Calculated properties

Y$_2$CuS (No. 11) | r²SCAN | V/N 21.6 Å³ per atom
K$_2$PtAs$_2$ (No. 63) | r²SCAN-L | theoretical band-gap energy 0.42 eV
ordered Mg$_{0.25}$Cd$_{0.125}$Hg$_{0.625}$S (No. 121) | GGA-PBEsol (remark: doubtful: two programs disagree under PBEsol) | V/N 24.7 Å³ per atom
Zr2PdNi3Al2 (P3m1), neutral Zr vacancy (next to 6 Al, 7 Ni and 1 Pd), 32-atom cell | HSE06 | DOS within ~0.4 eV of E$_F$ 0.464 states/eV per atom
K$_4$Pd$_2$H$_6$BrCl (No. 44) | TM | electron band mass 0.71 mₑ
(010)-oriented CaMgAuIn surface (No. 36), film thickness 10.4 Å | LDA | DOS within ~0.2 eV of E$_F$ 0.508 states/eV per atom
NbW$_3$Se$_4$Te$_4$ (No. 156), Ga-for-W substitution (site 2 of 3), 1 out of 9 | optB88-vdW | DOS within ~0.4 eV of E$_F$ 0.427 states/eV per atom
CaCu$_4$In (No. 216), neutral Cu-site vacancy, 24-site supercell | HSE12 | DOS within ~0.4 eV of E$_F$ 0.290 states/eV per atom
ordered Sn$_{0.5}$Si$_{3.5}$C (No. 8), neutral Li interstitial defect, vs. pure elements, 30 atoms/cell | PET-OMAD-S (machine-learned potential) | formation energy E$_f$ 0.02 eV
(100)-oriented Co$_2$PtNi surface (No. 139), film thickness 7.2 Å | r²SCAN | net spin moment 1.34 μB/atom
Nb$_4$W$_5$ (No. 139) | r²SCAN | V/N 16.7 Å³ per atom
Ga3Al5As8 (Cm), neutral As-on-Ga antisite (site 2 of 2), 64-atom cell | r²SCAN | average outward breathing displacement of the defect's nearest neighbours 0.142 Å | maximum atomic displacement in the host lattice 0.166 Å
B2 MnPd (No. 221), Sn-for-Pd substitution, 1 out of 16 | r²SCAN (remark: not the ground state) | cell length a 3.127 Å | average of the 8 shortest interatomic distances from the doping site 2.785 Å | volume change per atom 1.504 %
Co$_5$NiAgCu (No. 3) | r²SCAN | cell length a 4.314 Å | b lattice parameter 5.245 Å | unit-cell edge length c 4.317 Å
RuAl$_8$, thin (100)-oriented layer, approximately 13 Å thick, {110} in cubic notation | HSE06 | WF 3.87 eV
NaBC (P-6m2) | GGA-PBEsol | hole effective mass m$_h$* harmonically averaged over directions 0.360 mₑ | Voigt–Reuss–Hill shear modulus 110.8 GPa | E$_{VRH}$ 262.9 GPa | elastic constant C$_{11}$ 496.7 GPa | elastic constant C$_{12}$ 75.42 GPa | elastic constant C$_{13}$ 3.50 GPa
Sn$_5$Ge$_8$C (No. 8), neutral Ge-on-Sn antisite (site 1 of 5), 42-site supercell | N12 | theoretical gap between the highest occupied and lowest unoccupied levels 0.000 eV
SbSeCl (No. 166) | r²SCAN+D3(BJ) | V/N 28.2 Å³ per atom
Zr$_3$N$_2$ (No. 71) | GGA-PBEsol | Debye characteristic temperature from elastic data 552.1 K
PdCoSn$_4$ (No. 123) | GGA-PBEsol | V/N 20.6 Å³ per atom
CaLa$_2$HfO$_6$ (No. 146), vanadium-for-Hf substitution, 1 out of 4 | TASK (remark: doubtful) | theoretical widest DOS gap near the Fermi level E$_F$ 2.496 eV
(10-10)-oriented FeCo$_5$ surface (No. 164), film thickness 10.2 Å | HSE06 (remark: doubtful: the cells may differ in a second way, such as a distortion that only some of them made, so their differences needn't come from the stated change) | net spin moment 2.10 μB/atom
(100)-oriented MgAu$_8$Ga$_2$ surface (No. 12), film thickness 14.2 Å | r²SCAN (remark: doubtful: it includes the strain energy of another functional's geometry) | E$_{surf}$ 0.71 J m-2
CdSnAsSb (Cc), Ag substituting for Cd, 1 in 8 | r²SCAN | cell length a 8.975 Å | b lattice parameter 8.980 Å | unit-cell edge length c 7.595 Å | average of the 4 shortest interatomic distances from the doping site 2.651 Å | volume change per atom -0.844 %
(100)-oriented W$_5$Ag$_3$ surface (No. 71), film thickness 8.3 Å | EAM (force field) | E$_{surf}$ 2.16 J m-2
Li$_2$SiO$_3$ (No. 36), B-for-Si substitution, 1 out of 6 | GGA-PBEsol | substitution energy 3.53 eV
(010)-oriented Sc$_3$SiTe$_2$ surface (No. 12), film thickness 18.0 Å | LDA | DOS within ~0.2 eV of E$_F$ 0.471 states/eV per atom
ordered Ga$_{0.5}$Al$_{0.5}$Se$_{0.5}$S$_{0.5}$ (No. 156) | LDA | theoretical widest DOS gap near the Fermi level E$_F$ 1.264 eV | theoretical gap between the highest occupied and lowest unoccupied levels 1.264 eV
(100)-oriented ordered Ga$_{0.2}$Al$_{0.8}$As$_{0.4}$Sb$_{0.6}$ surface (No. 119), film thickness 8.4 Å | HISS | ionization potential (IP) 5.49 eV
ThP2S6 (P42/m), neutral P vacancy, 36-atom cell | PBEsol0 | theoretical widest DOS gap near the Fermi level E$_F$ 2.498 eV | theoretical gap between the highest occupied and lowest unoccupied levels 2.498 eV | cell spin magnetic moment 1 Bohr magnetons | maximum local spin moment 0.269 Bohr magnetons
La3CuSiSe7 (P63) | mBEEF (remark: doubtful: it includes the strain energy of another functional's geometry) | formation enthalpy -1.59 eV per atom
Y6In2C (Fm-3m), (111) surface, 11.2 Å film | HSE06 | DOS within ~0.2 eV of E$_F$ 0.507 states/eV per atom